Simulation summary

At the PBE level, Ba3Sr2Al9 (#160) shows a mean atomic volume of 27.1 Å³/atom.
At the HSE06 level, a sheet of As2Te3 (C2/m) (3 layers) (remark: doubtful: the step to a band edge, which was taken from another method's bands, may not hold here) shows a computed band gap of 0.89 eV. Experiment gives bulk As2Te3 (C2/m) a band gap of 1.0 eV (298 K).